Calculated properties

| crystal | symmetry | system | theory | result |
|---|---|---|---|---|
| ScNbTe₃ | P3m1 | - | r²SCAN+rVV10 | shear modulus μ 25 GPa; E-modulus 62 GPa |
| cubic BAs | F-43m | carriers: holes | PBEsol, with HSE06's band energies | μ_h (best axis, full matrix elements) 2400 cm²/(V s); hole mobility weighted by the density-of-states effective mass to the power 3/2 990 cm²/(V s); hole transport relaxation time τ_h 480 fs; thermopower magnitude at a hole density of 10¹⁸ cm⁻³ from the same model 360 μV K⁻¹; percentage of hole resistivity due to acoustic phonon scattering (rounded to the nearest 5%) 50 %; m*_DOS,h (HSE06 bands) 0.56 m_e |
| Y₃AlC₃ (100) | Pnma | - | r2SCAN | surface energy per unit area 1.06 J m⁻² |
| (SF₃)(BF₄) | P23 | (201) facet | r²SCAN+rVV10 | surface energy per unit area 0.07 J m⁻² |
| Ge3SiO8 | P3221 | - | r2SCAN | magnetization M 0.00 μ_B/atom |
| CuMgF₄ | C2/m | - | r²SCAN+U | incompressibility 105 GPa |
| Ga₃Mo₂Se₇ | P6̄ | - | DD-r²SCANH with spin-orbit coupling | offset of the lowest direct gap above the band gap computed with DD-r²SCANH 0.06 eV |
| Sc₆Sn₂O (202̄1) | P3̄m1 | - | r2SCAN | electron work function 3.53 eV |